Computed values

According to transition-state theory on optB88-vdW//r2SCAN+rVV10, the reaction [C4H9S]* + CoCp(CO)2 → C5H5* + [C4H9S]Co(CO)2 (CoCp(CO)2 = dicarbonyl(cyclopentadienyl)cobalt) at a full inhibitor layer of butanethiol (bound by BuSH → C4H9S* + ½ H2; 5.7 per nm²) on bare Ru(0001) slab (cell footprint 1.57 nm², gas pressure set to 10 Pa) (remark: not checked against measurements; a higher saddle may lie on the way; an inhibitor lifts off the surface, over an unknown barrier; from a constrained structure, not a true saddle; includes a rearrangement of the surface; other bonds change too; the products lie above the transition state; the top may be a constrained point on the way into the layer; with estimated vibrations) has a log10 of the first-order rate constant for reaction of the adsorbed species, in s⁻¹, at 250 °C of -12.4.

According to transition-state theory on optB88-vdW//r2SCAN+rVV10, the reaction [C8H20NSi]* + HfCl4 → Cl* + [C8H20NSi]HfCl3* at a full inhibitor layer of (tert-butyl)(dimethylamino)dimethylsilane (bound by SiMe2(tBu)(NMe2) → SiC8H20N* + ½ H2; 2.0 per nm²) on bare W(110) slab (cell footprint 1.48 nm², gas pressure set to 10 Pa) (remark: not checked against measurements; an unconfirmed saddle; with estimated vibrations) has a log10 of the first-order rate constant for reaction of the adsorbed species, in s⁻¹, at 250 °C of -1.2.

According to transition-state theory on rev-vdW-DF2//r2SCAN+rVV10, the reaction O-H* + MoCl5 → O-MoCl4* + HCl at a full inhibitor layer of trimethoxy(propyl)silane (bound by Si(nPr)(OMe)3 + H* → SiC5H13O2* + CH4O; 2.5 per nm²) on a-HfO2 (6.7 OH/nm²) (cell footprint 1.19 nm², gas pressure set to 10 Pa) (remark: not checked against measurements; from a constrained structure, not a true saddle; one patch of a glass that a learned potential made; the true top may be higher; with estimated vibrations) has a log10 of the first-order rate constant for reaction of the adsorbed species, in s⁻¹, at 400 °C of -3.2.

At the transition-state theory on HSE06-D3(BJ)//r2SCAN+rVV10 level, the reaction O-[C3H9Si]* + TiI4 → O-TiI3* + [C3H9Si]I at a full inhibitor layer of (dimethylamino)trimethylsilane (bound by SiMe3(NMe2) + H* → SiC3H9* + C2H7N; 0.7 per nm²) on methyl-functionalized amorphous SiO2 (model of SiOCH) with 2.8 Si-CH3/nm² and 1.4 OH/nm² (cell footprint 1.45 nm², gas pressure set to 10 Pa) (remark: not checked against measurements; one patch of a glass that a learned potential made; the slab may have a lower form; with estimated vibrations) shows a log10 of the first-order rate constant for reaction of the adsorbed species, in s⁻¹, at 400 °C of -2.7.